reaction MoH2(EtCp)2* + O* → MoH2(cyclo[C(CHCH3)CHCHCHCH])(EtCp)* + OH* on Mo(110) precovered with 9.1 O per nm², cell cross-section 1.75 nm^2 by harmonic transition-state theory on r2SCAN+rVV10//rev-vdW-DF2 (remark: the same calculation in rev-vdW-DF2 missed its lab check on clean surfaces' barriers; an adsorbate's ring lies on the surface, and has nearly left its metal; a lower minimum lies just before the saddle; may be too fast, as any rise to the separated fragments isn't counted) → log10 of the forward rate constant in s⁻¹ (200 °C, per site at unit coverages) -1.6, log10 of the forward rate constant in s⁻¹ (300 °C, per site at unit coverages) 0.6, log10 of the forward rate constant in s⁻¹ (400 °C, per site at unit coverages) 2.2
reaction Rh(C2H4)2(acac)* → Rh(CH3C(O)CHC(CH2)O)(C2H4)2* + H* on Rh(111) precovered with 11.4 Al per nm², 1.57 nm² cell, acac: acetylacetonate by harmonic transition-state theory on rev-vdW-DF2 (remark: this method missed its lab check on clean surfaces' barriers; the surface itself rearranges; it may split as it lands; the layer has a lower arrangement that the search missed; the barrier may be far too high, as the path may not begin at the reactant's lowest pose; the search may have missed a lower arrangement of the layer; may be too fast, as any rise to the separated fragments isn't counted) → log10 of the forward rate constant in s⁻¹ (200 °C) -6.7, log10 of the forward rate constant in s⁻¹ (300 °C) -3.0, log10 of the forward rate constant in s⁻¹ (400 °C) -0.5